ordered CdS$_{0.75}$Se$_{0.25}$ (C2/m, #12), (010) slab, 5.8 Å thin film by BEEF-vdW -> vacuum work function 5.21 eV
YZrB4 (P6/mmm), (11-20) surface, 6.4 Å film by HSE06 -> vacuum work function 3.50 eV
Co2Cu5 (C2/m), (001) surface, 7.6 Å film by HSE12s (remark: doubtful: the cells may be in different spin or electronic states, so their differences needn't come from the stated change) -> vacuum work function 4.05 eV
InAu3Sn3 (R-3), (0001) surface, 11.9 Å film by PBEsol -> vacuum work function 4.31 eV
Ag$_{6}$LaBa$_{2}$, (10-10)-oriented film, approximately 7 Å in thickness, {11-20}-oriented in the parent hexagonal frame, gold in place of the outermost silver by r2SCAN -> vacuum work function 2.76 eV
PtSeTe (P2$_{1}$/m, #11), (010) slab, 9.8 Å thin film by rev-vdW-DF2 -> vacuum work function 5.11 eV
Ni$_{3}$PtCo$_{2}$ (Amm2, #38), (010) slab, 5.1 Å thin film by HSE06 (remark: doubtful: the run may have ended in a false, metastable or unconverged electronic or spin state) -> vacuum work function 4.45 eV
PdCa$_{3}$Ba (I4mm, #107), (100) slab, 8.6 Å thin film by r2SCAN -> vacuum work function 2.64 eV